[PET-OMAD-S+D3(BJ) (machine-learned potential)] C16H6N4O4 [P21], at 6 GPa: lowest Γ-point phonon frequency excluding acoustic modes (imaginary reported as negative) = 34.27 cm-1
[rVV10] C₁₀H₈N₂S [P1̄, triclinic], under an applied pressure of 1.5 GPa: lowest Γ-point phonon frequency excluding acoustic modes (imaginary reported as negative) = 68.37 cm-1
[GGA-PBEsol] VIr7 [P-6m2]: lowest Γ-point phonon frequency excluding acoustic modes (imaginary reported as negative) = 87.60 cm-1
[MACE-MPA-0 (machine-learned potential)] RuBa₃O₅ [Immm, orthorhombic]: lowest Γ-point phonon frequency excluding acoustic modes (imaginary reported as negative) = 24.15 cm-1
[PET-MAD-S 1.6 (machine-learned potential)] InAlMgS₂Te₂ [C2, monoclinic]: lowest Γ-point phonon frequency excluding acoustic modes (imaginary reported as negative) = 56.82 cm-1
[GGA-PBEsol] ScCr2AlO6 [R3]: lowest Γ-point phonon frequency excluding acoustic modes (imaginary reported as negative) = 228.3 cm-1
[PET-OMat-S+D3(BJ) (machine-learned potential)] As2TeSeBr2 [Pm]: lowest Γ-point phonon frequency excluding acoustic modes (imaginary reported as negative) = 59.95 cm-1
[GGA-PBEsol] Ti5Cd3 [Cmmm]: lowest Γ-point phonon frequency excluding acoustic modes (imaginary reported as negative) = 83.00 cm-1
[PBEsol+D3(BJ)] P₂Se₃ (diphosphorus triselenide) [P3̄m1, trigonal]: lowest Γ-point phonon frequency excluding acoustic modes (imaginary reported as negative) = 96.28 cm-1
[PET-OMat-S (machine-learned potential)] Sn₅Ti₃ [Pmmm, orthorhombic]: lowest Γ-point phonon frequency excluding acoustic modes (imaginary reported as negative) = 52.40 cm-1
[r2SCAN meta-GGA] Al₄In₂YNd [P4/mmm, tetragonal]: lowest Γ-point phonon frequency excluding acoustic modes (imaginary reported as negative) = 85.66 cm-1
[MACE-MPA-0 (machine-learned potential)] VMnFeSn [F-43m]: lowest Γ-point phonon frequency excluding acoustic modes (imaginary reported as negative) = 171.3 cm-1
[MACE-MPA-0 (machine-learned potential)] Au6Pt5 [Immm] (remark: doubtful: it relaxed to a cell whose proportions differ from the given one's by over 8%): lowest Γ-point phonon frequency excluding acoustic modes (imaginary reported as negative) = 32.54 cm-1
[MACE-MPA-0 (machine-learned potential)] Au₃Ni₃Mn₂ [Pmmm, orthorhombic]: lowest Γ-point phonon frequency excluding acoustic modes (imaginary reported as negative) = 76.48 cm-1
[MACE-MPA-0 (machine-learned potential)] Sb₃AuO₆ [P2/m, monoclinic]: lowest Γ-point phonon frequency excluding acoustic modes (imaginary reported as negative) = -126.8 cm-1
[EAM (force field)] Al₃Co₄Ni₂ [P3̄m1, trigonal]: lowest Γ-point phonon frequency excluding acoustic modes (imaginary reported as negative) = 96.49 cm-1
[PET-OMat-S (machine-learned potential)] PtCo₄WNb₂ [Pmmm, orthorhombic]: lowest Γ-point phonon frequency excluding acoustic modes (imaginary reported as negative) = 97.82 cm-1
[MACE-MPA-0 (machine-learned potential)] VNbZnO₆ [Cm, monoclinic]: lowest Γ-point phonon frequency excluding acoustic modes (imaginary reported as negative) = -43.54 cm-1
[GGA-PBEsol] Zn₄Ru₂Y₃ [C2/m, monoclinic]: lowest Γ-point phonon frequency excluding acoustic modes (imaginary reported as negative) = 45.95 cm-1
[PET-MAD-S 1.6+D3(BJ) (machine-learned potential)] CFN [P4/nmm]: lowest Γ-point phonon frequency excluding acoustic modes (imaginary reported as negative) = 52.52 cm-1
[GGA-PBEsol] Sr₂AsBr [R3̄m, rhombohedral]: lowest Γ-point phonon frequency excluding acoustic modes (imaginary reported as negative) = 66.54 cm-1, average ε∞ = 6.061, n_avg (long-wavelength limit, mean over directions) = 2.462
[HSE06 hybrid DFT] AlCoRuNb [Pmmm, orthorhombic]: lowest Γ-point phonon frequency excluding acoustic modes (imaginary reported as negative) = 160.4 cm-1
[GFN1-xTB (tight binding)] Mo₃S₃Se₂Te [P3m1, trigonal] (remark: doubtful: it relaxed to a cell whose proportions differ from the given one's by over 8%): lowest Γ-point phonon frequency excluding acoustic modes (imaginary reported as negative) = 19.61 cm-1
[PET-OMAD-S (machine-learned potential)] PbFCl-type CaFCl, (001) biaxial strain, ε = -2.4%: lowest Γ-point phonon frequency excluding acoustic modes (imaginary reported as negative) = 142.9 cm-1
[PET-OMat-S (machine-learned potential)] Sn₄Co₂Pd [R3̄m, rhombohedral]: lowest Γ-point phonon frequency excluding acoustic modes (imaginary reported as negative) = 83.16 cm-1
[GAM] Mg₂PAs₃ [Cmc2₁, orthorhombic]: lowest Γ-point phonon frequency excluding acoustic modes (imaginary reported as negative) = 52.75 cm-1
[SevenNet-0 (machine-learned potential)] ZrPdCuTl [F-43m]: lowest Γ-point phonon frequency excluding acoustic modes (imaginary reported as negative) = 80.31 cm-1
[SevenNet-0+D3(BJ) (machine-learned potential)] HgIn₂S₄ (mercury indium sulfide) [I4̄, tetragonal]: lowest Γ-point phonon frequency excluding acoustic modes (imaginary reported as negative) = 48.36 cm-1
[PET-OMAD-S (machine-learned potential)] ZnHgCd₄Te₆ [P3m1, trigonal]: lowest Γ-point phonon frequency excluding acoustic modes (imaginary reported as negative) = 16.26 cm-1
[MACE-MPA-0 (machine-learned potential)] PtPd₃Te₆ [R3m, rhombohedral]: lowest Γ-point phonon frequency excluding acoustic modes (imaginary reported as negative) = 17.30 cm-1
[MACE-MPA-0 (machine-learned potential)] Mg2SiGeO6 [C2/m]: lowest Γ-point phonon frequency excluding acoustic modes (imaginary reported as negative) = 146.9 cm-1
[SevenNet-l3i5 (machine-learned potential)] Ni₂In₃Co₂ [R3m, rhombohedral]: lowest Γ-point phonon frequency excluding acoustic modes (imaginary reported as negative) = 34.77 cm-1